Calculated properties

* gas-phase ion-pair formation e⁻ + IrCp(C2H4)(CO) → IrCp(C2H4)⁻ + CO⁺ + e⁻: ωB97M-V//ωB97X-D3(BJ) (remark: not checked against measurements) minimum energy thermochemically required for the reaction at 0 K 15.79 eV
* SiClBrI⁻ + I dissociation channel of electron attachment to an isolated SiClBrI2 molecule: PBE0-D3(BJ)//ωB97X-D3(BJ) (remark: not checked against measurements) minimum energy thermochemically required for the reaction at 0 K -0.08 eV
* gas-phase dissociative electron attachment e⁻ + Fe(C2Me2)(CO)3 → Fe(CO)3⁻ + MeC≡CMe, C2Me2: 2-butyne: r2SCAN-D4//ωB97X-D3(BJ) (remark: not checked against measurements; the double hybrid and the other functionals disagree; a ground state's spin is unsure) minimum energy thermochemically required for the reaction at 0 K 0.20 eV
* reaction CH3CHFCH3(g) + e⁻ → CH3CHFCH2⁻(g, weakly bound fragment complex) + H(g), parent molecule: 2-fluoropropane: B2GP-PLYP-D3(BJ)//ωB97X-D3(BJ) (remark: not checked against measurements) minimum energy thermochemically required for the reaction at 0 K 2.48 eV
* AlHCl⁻ + H dissociation channel of electron attachment to an isolated AlH2Cl molecule: B2GP-PLYP-D3(BJ)//ωB97X-D3(BJ) (remark: not checked against measurements) minimum energy thermochemically required for the reaction at 0 K 2.00 eV
* gas-phase ion-pair formation e⁻ + Ga(allyl)Me2 → GaMe2⁺ + allyl⁻ + e⁻: PBE0-D3(BJ)//ωB97X-D3(BJ) (remark: not checked against measurements) minimum energy thermochemically required for the reaction at 0 K 7.95 eV
* gas-phase dissociative ionization e⁻ + ZrF4(thf) → ZrF4⁺ + THF + 2 e⁻, thf: tetrahydrofuran: B2GP-PLYP-D3(BJ)//ωB97X-D3(BJ) (remark: not checked against measurements) minimum energy thermochemically required for the reaction at 0 K 15.10 eV
* electron-attachment-induced cleavage of vapor-phase GeF2(OH) into neutral GeF(OH) and the atomic fluorine anion: ωB97M-V//ωB97X-D3(BJ) (remark: not checked against measurements) minimum energy thermochemically required for the reaction at 0 K -0.47 eV